HSE06+BSE gives hexagonal calcium zinc oxysulfide (CaZnOS) (P63mc) a refractive index at 589 nm including excitonic effects of 2.347.
HSE06+BSE predicts that cubic AlB3N4 (P-43m) has a refractive index at 589 nm including excitonic effects of 2.147.
Experiment gives unstrained BiVO4 (phase not stated) a refractive index of 2.45 (at 670 nm, mean index). HSE06+BSE predicts that BiVO4 (I41/amd) (on the lattice of YVO4) has a refractive index at 589 nm including excitonic effects of 2.553.
In the lab, unstrained AlN (wurtzite, P63mc) shows a refractive index of 2.2 (300 K). G0W0+BSE gives AlN (F-43m) (+4.5% uniaxial strain along [001], other dimensions held) a refractive index at 589 nm including excitonic effects of 2.206.
HSE06+BSE predicts that GaAsO3 (R3m) has a refractive index at 589 nm including excitonic effects of 2.079.
Measurements on ZnSiN2 (Pna21) find a refractive index of 2.179 (film, at 676.4 nm, in the basal plane, TE min guided mode, assumed to be n_x). G0W0+BSE gives chalcopyrite zinc silicon nitride (at p = 5 GPa) a refractive index at 589 nm including excitonic effects of 2.275.
When SiC (phase not stated) is measured, the refractive index is 2.68 (average). HSE06+BSE predicts that 10H-SiC (P3m1) has a refractive index at 589 nm including excitonic effects of 2.639.
HSE06+BSE gives spinel GeSi2N4 a refractive index at 589 nm including excitonic effects of 2.335.
HSE06+BSE predicts that tetragonal AcCsF4 (P4/mmm) (+3% uniaxial deformation along [001]) has a refractive index at 589 nm including excitonic effects of 1.598.
HSE06+BSE predicts that orthorhombic AlBN2 (Pmn21) (at p = 16 GPa) has a refractive index at 589 nm including excitonic effects of 2.204.
HSE06+BSE gives trigonal Zn2MgS3 (P3m1) (at p = 2 GPa) a refractive index at 589 nm including excitonic effects of 2.465.
HSE06+BSE gives trigonal Mg2SrN2 (P-3m1) a refractive index at 589 nm including excitonic effects of 2.723.
HSE06+BSE predicts that orthorhombic Al3Ga2N5 (Imm2) (at p = 10 GPa) has a refractive index at 589 nm including excitonic effects of 2.280.
HSE06+BSE predicts that trigonal SrNa2S2 (P-3m1) has a refractive index at 589 nm including excitonic effects of 2.285.
In experiments on ZrO2 (tetragonal, P42/nmc), the refractive index is 2.05 (film, visible region, approximate). HSE06+BSE gives tetragonal zirconia (ZrO2) (P42/nmc) a refractive index at 589 nm including excitonic effects of 2.403.
HSE06+BSE gives monoclinic AlB2N3 (Cm) (biaxial ε∥ = +1%, (001) plane) a refractive index at 589 nm including excitonic effects of 2.333.